{"formula": "alpha-Al₂O₃", "case": "complex formed by substitutional F on the O site and substitutional Cl on the O site, charge -1, spin 1/2, about C1 symmetry, nucleus: F with 3 Al at 1.80 to 2.03 Å and 1 O at 2.06 Å, part of the defect, 1.8 Å from the atom with the most spin", "xc": "DD-PBE0 on HSE06 geometries", "remark": "this charge is never the stable one", "a_iso(¹⁹F) [MHz]": 9.99, "¹⁹F axial hyperfine parameter (A∥ − a_iso)/2 [MHz]": 56.9, "Voronoi spin population of the atom [electrons]": 0.048}
{"formula": "zircon-type ZrSiO₄", "case": "complex formed by substitutional F on the O site and substitutional Al on the Si site, charge -1, spin 1/2, about Cs symmetry, nucleus: F with 1 Al at 1.74 Å and 2 Zr at 2.25 to 2.36 Å, part of the defect, 2.25 Å from the atom with the most spin", "xc": "PBEsol on HSE06 geometries", "remark": "in a test radical the isotropic part was over 25% off the all-electron value", "a_iso(¹⁹F) [MHz]": -13.4, "¹⁹F axial hyperfine parameter (A∥ − a_iso)/2 [MHz]": 12.2}
{"formula": "alpha-quartz GeO₂", "case": "complex formed by substitutional F on the O site and substitutional F on the O site, charge -1, spin 1/2, about C1 symmetry, nucleus: F with 1 Ge at 1.73 Å, part of the defect, 2.58 Å from the atom with the most spin", "xc": "DD-PBE0 on HSE06 geometries", "remark": "this charge is never the stable one", "a_iso(¹⁹F) [MHz]": 357, "¹⁹F axial hyperfine parameter (A∥ − a_iso)/2 [MHz]": 30.9, "Voronoi spin population of the atom [electrons]": 0.043}